Calculated properties

DFT-r2SCAN run on monoclinic Nb3HfTiTaSi4 [Pm] finished: ρ_calc = 8.304 g/cm³, ⟨dNN⟩ = 2.530 Å, lattice parameter along the a axis = 6.717 Å, b = 3.536 Å, lattice parameter c = 6.722 Å, lattice angle β of the conventional cell = 90.36 degrees